Computed values

With HSE06 on r²SCAN geometries, we obtain for an In atom (neighbours O at 2.06, 2.07, 2.17, 2.18, 2.32 and 2.42 Å; nearest metal Zn at 2.97 Å; 7.2 Å from the defect) at an O vacancy holding one H (charge 0; as H on metal; the missing O was bonded to 2 Ga and 1 Zn; nearest metals Ga at 1.7 Å, Zn at 2.0 Å, Ga at 2.3 Å, Zn at 3.0 Å and Zn at 3.4 Å) in underdense amorphous InGaZnO₄ of density 5.24 g/cm³ (remark: not checked against measurements; a learned potential made the glass; it may ionize in a larger cell; this method's Ga and In couplings were 30 to 70% too small in two measured radicals; the isotropic part lacks core polarization; this form is never the stable one in HSE06) an isotropic ¹¹⁵In hyperfine coupling of 67.1 MHz, a principal ¹¹⁵In hyperfine value (smallest in size) of 65.0 MHz, a principal ¹¹⁵In hyperfine value (middle in size) of 65.3 MHz and a principal ¹¹⁵In hyperfine value (largest in size) of 71.0 MHz.
With HSE06 on r²SCAN geometries, we obtain for an In atom (neighbours O at 2.13, 2.17, 2.17 and 2.18 Å; nearest metal Zn at 3.10 Å; 2.05 Å from the defect) with the most spin in its sphere at an O vacancy holding one H (charge 0; as H on metal; the missing O was bonded to 2 In and 1 Zn; nearest metals In at 2.1 Å, In at 2.2 Å, Zn at 2.8 Å, In at 3.5 Å and Zn at 3.7 Å) in amorphous InZnO_x (In/Zn = 2/1) (remark: not checked against measurements; a learned potential made the glass; it may ionize in a larger cell; this method's Ga and In couplings were 30 to 70% too small in two measured radicals; the isotropic part lacks core polarization; this form is never the stable one in HSE06) an isotropic ¹¹⁵In hyperfine coupling of 5174 MHz, a principal ¹¹⁵In hyperfine value (smallest in size) of 5080 MHz, a principal ¹¹⁵In hyperfine value (middle in size) of 5086 MHz and a principal ¹¹⁵In hyperfine value (largest in size) of 5356 MHz.
Calculations on an In atom (neighbours O at 2.08, 2.11, 2.13, 2.25, 2.31 and 2.35 Å; nearest metal Ga at 3.00 Å; 6.2 Å from the defect) at an O vacancy holding one H (charge 0; as H on metal; the missing O was bonded to 1 In, 2 Ga and 1 Zn; nearest metals Ga at 1.8 Å, Ga at 2.2 Å, In at 2.4 Å, Zn at 2.9 Å and Ga at 3.6 Å) in amorphous In-Ga-Zn-O (In:Ga:Zn = 2:3:1) with HSE06 on r²SCAN geometries (remark: not checked against measurements; a learned potential made the glass; it may ionize in a larger cell; this method's Ga and In couplings were 30 to 70% too small in two measured radicals; the isotropic part lacks core polarization; this form is never the stable one in HSE06) yield an isotropic ¹¹⁵In hyperfine coupling of 101 MHz, a principal ¹¹⁵In hyperfine value (smallest in size) of 100 MHz, a principal ¹¹⁵In hyperfine value (middle in size) of 100 MHz and a principal ¹¹⁵In hyperfine value (largest in size) of 103 MHz.
With r2SCAN, we obtain for an In atom (neighbours O at 2.09, 2.10, 2.18, 2.26 and 2.27 Å; nearest metal Ga at 3.04 Å; 3.14 Å from the defect) at an O vacancy (charge +1; the missing O was bonded to 3 Ga; nearest metals Ga at 1.6 Å, Ga at 1.8 Å, Ga at 2.1 Å, In at 3.1 Å and Ga at 3.6 Å) in amorphous In-Ga oxide (In:Ga = 1:2) (remark: not checked against measurements; a learned potential made the glass; it may ionize in a larger cell; this method's Ga and In couplings were 30 to 70% too small in two measured radicals; the isotropic part lacks core polarization; this form is never the stable one in HSE06) an isotropic ¹¹⁵In hyperfine coupling of 125 MHz, a principal ¹¹⁵In hyperfine value (smallest in size) of 123 MHz, a principal ¹¹⁵In hyperfine value (middle in size) of 123 MHz and a principal ¹¹⁵In hyperfine value (largest in size) of 128 MHz.
With r2SCAN, we obtain for the metal with the most spin at an O vacancy holding one H (charge 0; with one electron trapped on metals) in amorphous In-Ga-Zn-O (In:Ga:Zn = 1:4:1) (remark: not checked against measurements; a learned potential made the glass; this method's Ga and In couplings were 30 to 70% too small in two measured radicals; the isotropic part lacks core polarization; such forms are almost never the stable ones; most sites may ionize in a larger cell; some sites aren't minima in HSE06) an isotropic ¹¹⁵In hyperfine coupling (mean over 4 sites where that is In) of 6030 MHz, an isotropic ¹¹⁵In hyperfine coupling (lowest of 4 sites where that is In) of 5017 MHz, an isotropic ¹¹⁵In hyperfine coupling (highest of 4 sites where that is In) of 7262 MHz and a scatter (1σ) of the isotropic ¹¹⁵In hyperfine coupling (over 4 sites where that is In) of 965 MHz.